Computed values

HgPdP2O7 in C2/c / r²SCAN / mean Bader basin volume V_Bader of Hg: 21.1 Å^3 / mean Bader basin volume V_Bader of Pd: 18.3 Å^3 / mean Bader basin volume V_Bader of P: 2.9 Å^3 / mean Bader basin volume V_Bader of O: 15.4 Å^3
La10Ge3Sb3 in P-62m / r²SCAN / mean Bader basin volume V_Bader of La: 27.9 Å^3 / mean Bader basin volume V_Bader of Ge: 36.8 Å^3 / mean Bader basin volume V_Bader of Sb: 40.2 Å^3
Pd7GaP2 in I4/mmm / r²SCAN / mean Bader basin volume V_Bader of Pd: 15.9 Å^3 / mean Bader basin volume V_Bader of Ga: 12.5 Å^3 / mean Bader basin volume V_Bader of P: 12.7 Å^3
rhombohedral Y3Cu8Zn in R3m, rhombohedral / r²SCAN / mean Bader basin volume V_Bader of Y: 15.1 Å^3 / mean Bader basin volume V_Bader of Cu: 15.8 Å^3 / mean Bader basin volume V_Bader of Zn: 17.1 Å^3
monoclinic Pb3BrCl5 in C2/m, monoclinic / r²SCAN+rVV10 / mean Bader basin volume V_Bader of Pb: 24.9 Å^3 / mean Bader basin volume V_Bader of Br: 41.4 Å^3 / mean Bader basin volume V_Bader of Cl: 35.7 Å^3
rhombohedral SrCd3Cl8 in R-3m, rhombohedral / r²SCAN+rVV10 / mean Bader basin volume V_Bader of Sr: 18.2 Å^3 / mean Bader basin volume V_Bader of Cd: 16.2 Å^3 / mean Bader basin volume V_Bader of Cl: 30.6 Å^3
monoclinic Ba3Te2F2 in C2/m, monoclinic / r²SCAN+rVV10 / mean Bader basin volume V_Bader of Ba: 27.3 Å^3 / mean Bader basin volume V_Bader of Te: 51.8 Å^3 / mean Bader basin volume V_Bader of F: 16.1 Å^3
monoclinic TiNbZn in C2/m, monoclinic / r²SCAN / mean Bader basin volume V_Bader of Ti: 12.7 Å^3 / mean Bader basin volume V_Bader of Nb: 19.2 Å^3 / mean Bader basin volume V_Bader of Zn: 17.2 Å^3
rhombohedral Rb4CaCl6 in R-3c, rhombohedral / r²SCAN+rVV10 / mean Bader basin volume V_Bader of Rb: 27.9 Å^3 / mean Bader basin volume V_Bader of Ca: 12.8 Å^3 / mean Bader basin volume V_Bader of Cl: 35.5 Å^3
monoclinic YbLu2Po4 in P2/m, monoclinic / r²SCAN+rVV10 / mean Bader basin volume V_Bader of Yb: 18.2 Å^3 / mean Bader basin volume V_Bader of Lu: 16.7 Å^3 / mean Bader basin volume V_Bader of Po: 47.5 Å^3
monoclinic PbTeO3 (lead tellurite) in C2/c, monoclinic / r²SCAN / mean Bader basin volume V_Bader of Pb: 23.8 Å^3 / mean Bader basin volume V_Bader of Te: 19.7 Å^3 / mean Bader basin volume V_Bader of O: 15.8 Å^3
rhombohedral K4LaAc3Se8 in R-3m, rhombohedral / r²SCAN+rVV10 / mean Bader basin volume V_Bader of K: 22.1 Å^3 / mean Bader basin volume V_Bader of La: 22.7 Å^3 / mean Bader basin volume V_Bader of Ac: 26.0 Å^3 / mean Bader basin volume V_Bader of Se: 43.2 Å^3